Calculated properties

Q: What does r²SCAN+U give for CaFeSn(PO4)3 (No. 161)?
A: The modulus of rigidity (G) is 59 GPa and the modulus of elasticity is 153 GPa.